Calculated properties

interstitial O defect in the near-interface region of an amorphous Al₂O₃/monolayer MoS₂ stack, 2.1 Å into the amorphous Al2O3 from interface 1, bonded to 1 Al + 1 O at charge +2, bonded to 2 Al + 1 H at charge -2; HSE06+D3(BJ) (remark: one site in one model; a metastable level; includes a wider rearrangement of the stack; not converged with the cell's size; an unsure charge correction; its depth differs with its charge; this method missed its lab check); ε(+2/+1) − E_VBM (monolayer MoS₂): 1.15 eV; adiabatic (+2/+1) trap level below the monolayer MoS₂ conduction band: 0.97 eV; Et − Ev (+2/+1), a-Al₂O₃: 1.79 eV; (+2/+1) charge transition level below the CBM of amorphous Al₂O₃: 3.65 eV
O vacancy near the interface of amorphous SiO₂ on monolayer MoS₂, 1.8 Å into the amorphous SiO2 from interface 1; HSE06+D3(BJ) (remark: one site in one model; a metastable level; includes a wider rearrangement of the stack; this method missed its lab check); ε(+2/+1) − E_VBM (monolayer MoS₂): 1.42 eV
O vacancy near the interface of amorphous HfO₂ on monolayer MoS₂, 3.0 Å into the amorphous HfO2 from interface 2, at a site bonded to 4 Hf; HSE06+D3(BJ) (remark: one site in one model; one charge is only metastable; this method missed its lab check); ε(+1/0) − E_VBM (monolayer MoS₂): 2.80 eV; adiabatic (+1/0) trap level below the monolayer MoS₂ conduction band: -0.68 eV; Et − Ev (+1/0), a-HfO₂: 3.70 eV; (+1/0) charge transition level below the CBM of amorphous HfO₂: 1.86 eV